Simulation summary

At the r²SCAN level, Ti at the Σ9 (221)[1-10] symmetric tilt grain boundary in fcc Rh (on Rh sites, solute coverage 2.31 atoms/nm²) shows a shortest titanium-rhodium distance of 2.61 Å, a q_Bader(Ti solute) of 1.57 e and a normal expansion relative to the clean grain boundary of 0.01 Å.